Computed values

HSE predicts that Fr2CuAgTiS4 (C222) has a calculated smallest direct gap of 3.167 eV.
r²SCAN predicts that Bi2InSr (C2/m, monoclinic) has a density of states within about 0.4 eV of the Fermi level of 0.435 states/eV per atom.
GGA-PBEsol gives Ru2Co (P-62m) a phonon-limited resistivity at 300 K of 25.0 μΩ cm.
HSE gives Ag3ZrSc2 (P4/mmm, tetragonal) a calculated band gap of 0.00 eV.
GGA-PBEsol predicts that NaTl3Br4 (Cmmm) (+1% uniaxial strain along [010]) has a volume of 33.5 Å³/atom.
GGA-PBEsol gives Mg2LaAs2 (P-3m1) a density of states within about 0.2 eV of the Fermi level of 0.376 states/eV per atom, a shear modulus (Hill average) of 38.89 GPa, a Young's modulus (Hill average) of 97.48 GPa, an elastic constant C11 of 112.2 GPa, an elastic constant C12 of 41.45 GPa and an elastic constant C13 of 45.15 GPa.
vdW-DF3-opt1 predicts that HfIrPtAu (Pmmm) has a density of states within about 0.2 eV of the Fermi level of 0.111 states/eV per atom.
AM05 predicts that CsPbSb (P63mc) has a calculated smallest direct gap of 0.696 eV.
HSE predicts that PtTl2Br5Cl (I4mm, tetragonal) has a calculated band gap of 2.10 eV.
GGA-PBEsol predicts that NaMg4Sb3 (R-3m) has a formation energy of -0.41 eV/atom.
PET-OMat-S (machine-learned potential) predicts that ordered In0.75Ga0.25N (I-42m, tetragonal) has a mean lattice thermal conductivity at 300 K of 57.97 W/(m K), a lattice thermal conductivity across the c axis at 300 K of 59.35 W/(m K), a lattice thermal conductivity along the c axis at 300 K of 55.20 W/(m K) and a mean lattice thermal conductivity at 300 K with a single isotope of each element of 59.17 W/(m K).
HSE gives Sc2InN3 (Pmmm) a calculated smallest direct gap of 1.843 eV.
r2SCAN+SOC gives AlAg2BaS4 (I222, orthorhombic) a formation energy of -1.13 eV/atom.
GGA-PBEsol gives SrBa3AsSe2I (Pm, monoclinic) a bulk modulus of 35 GPa.
r²SCAN gives Ru2LaBaGe2 (P4mm, tetragonal) a lattice constant a of 4.350 Å, a lattice constant c of 7.886 Å, a density of 6.941 g/cm³ and a mean distance to the nearest neighbour of 2.729 Å.
HISS gives AlTi2InSb4 (R3m, rhombohedral) a calculated band gap of 0.00 eV.
MACE-MPA-0 (machine-learned potential) gives Y2TeH4 (R-3m, rhombohedral) (in the La2TeH4 lattice) (remark: without LO-TO splitting) a highest zone-center phonon frequency of 939 cm-1.
MACE-MPA-0 (machine-learned potential) gives BaMgAu2Zn2 (P-3m1) (remark: without LO-TO splitting) a highest zone-center phonon frequency of 190 cm-1.
HSE gives Ni5Sc (F-43m, cubic) (+1.6% (111) biaxial strain, out-of-plane dimension fixed) a lowest optical phonon at the zone centre (negative if imaginary) of 103.3 cm⁻¹.
r²SCAN gives VW3 (Fm-3m, cubic) a density of 16.44 g/cm³, a mean distance to the nearest neighbour of 2.704 Å, a lattice constant a of 6.244 Å and a mean distance from the V site to its 8 nearest neighbours of 2.704 Å.
HSEsol gives PbMnF6 (R-3) a net magnetic moment of 0.38 μB/atom.
PET-OMat-S (machine-learned potential) predicts that HfPd2Ni (I4/mmm) has a lowest optical phonon at the zone centre (negative if imaginary) of 121.5 cm⁻¹.
r2SCAN+D3(BJ)-ATM gives Ba4Cu (Pm-3m) a density of states within about 0.2 eV of the Fermi level of 0.983 states/eV per atom.
r²SCAN gives TaTiMo10 (C2/m) a calculated band gap of 0.00 eV.